Calculated properties

r2SCAN meta-GGA run on Bi2Ga4O9 (0 1 0) surface (#18) finished: surface energy = 0.71 J/m^2
r2SCAN meta-GGA run on NiIr3Si2 (#11) finished: atomic volume = 12.8 Å^3/atom
r2SCAN+rVV10 run on Tl5Hg2Te5 (#12) finished: compression modulus = 27 GPa
r2SCAN meta-GGA run on RuSn (#198) finished: rigidity modulus = 82 GPa, Young's modulus = 211 GPa
an optimally tuned hybrid (PBE-based, with a spin-orbit correction) run on spinel AgIn5S8 finished: theoretical Eg^dir − Eg (optimally tuned hybrid) = 0.05 eV
r2SCAN meta-GGA run on Ti8Al4CN3 (01-11) surface (#164) finished: surface energy = 2.04 J/m^2
r2SCAN meta-GGA run on LiY2AlO (#123) finished: r2SCAN BTE mean free path Λ50 at 50% thermal conductivity accumulation at 300 K = 45.2 nm, relative weight of four-phonon processes in the scattering of heat-conducting phonons at 300 K (r2SCAN Boltzmann transport) = 7.6 %
r2SCAN+rVV10 run on BiSc3S6 (#43), temperature: 300 finished: κph ∥ c (300 K, BTE, r2SCAN) = 2.08 W/(m·K)
r2SCAN meta-GGA run on BaSrMgWO6 (#216) finished: atomic volume = 12.9 Å^3/atom
r2SCAN+rVV10 run on AgHg2GaS4 (1 2 0) surface (#31) finished: surface energy = 0.33 J/m^2
r2SCAN meta-GGA run on In3AlBi4 (#215) finished: r2SCAN BTE mean free path Λ50 at 50% thermal conductivity accumulation at 300 K = 212.5 nm, relative weight of four-phonon processes in the scattering of heat-conducting phonons at 300 K (r2SCAN Boltzmann transport) = 43.6 %
HSE06 hybrid DFT run on Mg2CdSe3 (#9) finished: theoretical VBM–CBM gap = 2.83 eV
HSEsol run on Cu2GaAlTe4 (#82) finished: atomic volume = 26.8 Å^3/atom
r2SCAN+U run on CuMn2O6 (P-31m) finished: atomic volume = 9.4 Å^3/atom
r2SCAN+U with the gap of HSE06, with independent particles run on Fe9Al7O24 (#1), gap: HSE06, wavelength: 193, period: 100, width: 30, height: 150 finished: film n at 193 nm = 1.92, k_film(193 nm) = 0.82
isotropic Eliashberg theory in r2SCAN run on hexagonal nickel nitride finished: r2SCAN-based isotropic Migdal–Eliashberg critical temperature corrected for spin-orbit interaction where applicable = 0.0 K